Crystal & Symmetry & Method & Result \\
\hline
Th6TcPb2 & P-62m & r2SCAN meta-GGA & states at Fermi level with spin-orbit coupling 0.91 per eV per atom \\
AmCu2 & P6/mmm & r2SCAN meta-GGA & states at Fermi level with spin-orbit coupling 0.93 per eV per atom \\
Y2RhPt5 & Pbam & r2SCAN meta-GGA & states at Fermi level with spin-orbit coupling 0.89 per eV per atom; cohesive energy with spin-orbit coupling 5.83 eV/atom \\
Au6Sn2Si & P2_1/c & r2SCAN meta-GGA & states at Fermi level with spin-orbit coupling 0.37 per eV per atom \\